DFT results

| formula | space group | functional | result |
|---|---|---|---|
| Fe(AsF3)2(AsF6)2 | P21/c | r²SCAN+U+rVV10 | average on-site IFC (Fe) 187 N/m; average on-site IFC (As) 634 N/m; average on-site IFC (F) 180 N/m |
| lanthanum monogermanide | Cmcm | r2SCAN | average on-site IFC (La) 91 N/m; average on-site IFC (Ge) 78 N/m |
| BaCoN3 | C2/m | r2SCAN | average on-site IFC (Ba) 80 N/m; average on-site IFC (Co) 415 N/m; average on-site IFC (N) 456 N/m |
| Ca3Al2O6 | I4/mmm | r2SCAN | average on-site IFC (Ca) 136 N/m; average on-site IFC (Al) 379 N/m; average on-site IFC (O) 211 N/m |
| SnNbS2 | P6_3/mmc | r2SCAN | average on-site IFC (Sn) 34 N/m; average on-site IFC (Nb) 306 N/m; average on-site IFC (S) 177 N/m |
| As2Te5 | C2/m | r²SCAN+rVV10 | average on-site IFC (As) 97 N/m; average on-site IFC (Te) 76 N/m |
| Ba2GeTe2S2 | P2_1/m | r²SCAN+rVV10 | average on-site IFC (Ba) 60 N/m; average on-site IFC (Ge) 217 N/m; average on-site IFC (Te) 73 N/m; average on-site IFC (S) 115 N/m |
| ordered Mg0.5Zn0.5S | Pna2_1 | r2SCAN | average on-site IFC (Mg) 114 N/m; average on-site IFC (Zn) 108 N/m; average on-site IFC (S) 140 N/m |
| ScAg2 | I4/mmm | r2SCAN | average on-site IFC (Sc) 109 N/m; average on-site IFC (Ag) 77 N/m |
| KSmPdO3 | C2/m | r2SCAN | average on-site IFC (K) 47 N/m; average on-site IFC (Sm) 199 N/m; average on-site IFC (Pd) 343 N/m; average on-site IFC (O) 165 N/m |
| NaZnF3 | Pnma | r2SCAN | average on-site IFC (Na) 52 N/m; average on-site IFC (Zn) 186 N/m; average on-site IFC (F) 96 N/m |
| PbLa3VO8 | Cmcm | r2SCAN | average on-site IFC (Pb) 151 N/m; average on-site IFC (La) 191 N/m; average on-site IFC (V) 772 N/m; average on-site IFC (O) 169 N/m |